Simulation summary

4H-SiC (P63mc), Sc on Si's site, 4H polytype, charge 0, spin 1/2, on the quasi-cubic site of Si, about Cs symmetry, nucleus: C with 4 Si at 1.90 to 1.93 Å, 3.18 Å from the atom with the most spin; r2SCAN on HSE06 geometries; Voronoi spin population of the atom 0.034 electrons
cubic gallium(III) phosphide, complex formed by a P monovacancy and a H interstitial defect, charge -1, spin 1/2, about Cs symmetry, nucleus: Ga with 4 P at 2.35 to 2.37 Å, 3.97 Å from the atom with the most spin; DD-PBE0 on HSE06 geometries (remark: the isotropic part lacks core polarization); gallium-69 contact hyperfine constant 143 MHz; dipolar hyperfine coupling T(⁶⁹Ga) (A∥ = A_iso + 2T) 6.83 MHz
Zn(C2H5)2/W(110); detailed balance with unit sticking on r2SCAN+rVV10//rev-vdW-DF2 (remark: the same calculation in rev-vdW-DF2 missed its lab check on binding energies; some starts fell apart, so it may be short-lived); common logarithm of the desorption rate coefficient k_des in s⁻¹ at 200 °C -6.3; common logarithm of the desorption rate coefficient k_des in s⁻¹ at 300 °C -2.3; common logarithm of the desorption rate coefficient k_des in s⁻¹ at 400 °C 0.6
monoclinic HfO2 (P21/c), Si on Hf's site next to Sn on Hf's site, in its lowest form at each charge; DFT (r2SCAN) (remark: not checked against measurements); lowest principal elastic dipole moment at charge -2 and EF = Ev (positive sign: defect expands the lattice) 0.6 eV; elastic dipole tensor, middle principal component, q = -2, EF at VBM, positive if the defect expands the lattice 18.6 eV; maximum eigenvalue of the elastic dipole tensor Pij for q = -2 and EF = E_VBM (positive = expansive) 26.8 eV